low-cristobalite SiO₂(101) carrying 4.9 single silanol (≡Si–OH) sites per nm², etch step (*O)2SiF2 + HBr(g) → (*O)SiBrF2 + *OH (HBr breaking the Si-O back bond; once the site has reacted with 1 HF), 1.63 nm² slab model
functional: HSE06-D3(BJ)//r2SCAN+rVV10 with a ωB97M-V cluster correction
remark: not checked against measurements
E_ads of the reactant (negative if bound): -0.44 eV
reaction energy from separated reactants to product: 0.27 eV

hydrogen-terminated Si(001)-2×1 surface with SB steps in the non-rebonded configuration, reaction SiHCl(g) + H* → SiH2Cl* (insertion in a surface bond) at a surface Si atom at a step's edge, lateral cell area of 4.73 nm²
functional: RPBE//r2SCAN+rVV10
remark: not checked against measurements
reactant adsorption energy (negative if bound): -0.14 eV
reaction energy relative to the separated reactants: -1.54 eV